First-principles data

[PBE] monoclinic Sr₂LaTaAs₄ [C2/m]: DOS near EF (about ±0.2 eV) = 0.206 states/eV per atom